Computed values

Within r2SCAN meta-GGA, K3Cu3P2 (R-3m, no. 166) is found to have a frequency ω of the strongest infrared-active mode of 322 cm^-1, a maximum IR mode intensity of 426 km/mol, a total integrated IR intensity of 985 km/mol and an ωLO,max of 384 cm^-1.